## NaInF₄(112̄0) (space group R3̄m, no. 166), 5.8 Å film
HSE06@PBE results
electron affinity χ: 4.13 eV

## VO₂(R), substitutional Sb impurity at the vanadium site, 1 in 8
GGA-PBEsol results
remark: doubtful
substitution energy E_sub: 3.41 eV

## In₃Al₂GaS₆, 2D sheet
GGA-PBE results
remark: doubtful
electron affinity χ: 4.42 eV

## RuCuAl₄ (space group R3̄m, no. 166)
r²SCAN results
a: 4.081 Å
c: 20.29 Å

## B2 CsH(110), 21.8 Å film
HSE results
E_vac − E_VBM: 3.48 eV

## Ge7Sn3 (space group Imm2)
r2SCAN+rVV10 results
remark: doubtful: it includes the strain energy of another functional's geometry
formation energy from the elements: 0.04 eV per atom

## HfTi₂V₂N₅(001) (space group Immm, no. 71), 22.4 Å film
GGA-PBEsol results
vacuum work function: 3.08 eV

## TiInO₃ (space group R3c, no. 161)
MACE-MPA-0 (machine-learned potential) results
bulk modulus: 156 GPa

## theta-Al₂O₃(100), 11.6 Å film
HSE06@PBE results
calculated E_g: 6.10 eV
expt.: bulk Al2O3 (θ, C2/m): band gap 7.4 eV

## Fe7Ni (space group Cmmm), neutral Fe-on-Ni antisite, 32-atom cell, Ni-rich
PW91 results
remark: doubtful: it includes the strain energy of another functional's geometry
formation energy E_f: -0.27 eV

## PbSn₂O₃(010) (space group P2₁/m, no. 11), 5.9 Å film
HSE06@PBE results
calculated min. direct gap: 2.208 eV

## MgSiO₃ (space group C2/m, no. 12), neutral vacancy on the Mg sublattice, 30-atom cell, from the pure elements
PBE+D3(BJ) results
remark: doubtful: it includes the strain energy of another functional's geometry
formation energy E_f: 7.75 eV